Within DFT (PBEsol), LiCuZr4Sb6 (I-42m, #121) (-1% uniaxial strain parallel to [110]) is found to have a mean transverse strain ε_trans of 0.376 %.
FeTaS2Se2 (P-6m2, #187) was studied in rVV10, where its formation energy per atom equals -0.67 eV per atom.